VN (vanadium mononitride) (space group P$\bar{6}$m2), Na diffusion by exchange with a vacancy, substitutional on the V site, paired with a V vacancy, chemical potentials limited by the elemental phases or spontaneous vacancy formation, competing compounds neglected; PBEsol on r2SCAN geometries (remark: the same calculation in r2SCAN missed its lab check; a structure wasn't relaxed in its final electronic state; diffusion in real samples may be far faster); activation energy of diffusion with equilibrium vacancies (V-rich) 6.96 eV; activation energy of diffusion with equilibrium vacancies (N-rich) 4.20 eV
ZrN (space group Fm-3m), Sc migration by the vacancy mechanism, on Zr's site, paired with a vacancy of Zr, rich limits set by the pure elements or spontaneous vacancies, ignoring other compounds; DFT (r2SCAN) (remark: this method missed its lab check; diffusion in real samples may be far faster); activation energy of diffusion with equilibrium vacancies (Zr-rich) 6.64 eV; activation energy of diffusion with equilibrium vacancies (N-rich) 4.42 eV
TiSi (titanium monosilicide) (space group Pnma), Sc diffusion by exchange with a vacancy, replacing titanium, paired with a titanium vacancy, axes b < c < a, rich limits from the pure elements or spontaneous vacancy formation, competing compounds not considered; DFT (r2SCAN) (remark: this method missed its lab check; diffusion in real samples may be far faster); activation energy of diffusion with equilibrium vacancies (Ti-rich) 6.60 eV; activation energy of diffusion with equilibrium vacancies (Si-rich) 4.99 eV
ZrSi$_2$ (zirconium disilicide) (space group Cmcm), Ru diffusion by exchange with a vacancy, on Zr's site, paired with a Zr vacancy, axes c < a < b, rich limits from the pure elements or spontaneous vacancy formation, competing phases ignored; RPBE on r2SCAN geometries (remark: the same calculation in r2SCAN missed its lab check; diffusion in real samples may be far faster); activation energy of diffusion with equilibrium vacancies (Zr-rich) 6.36 eV; activation energy of diffusion with equilibrium vacancies (Si-rich) 4.70 eV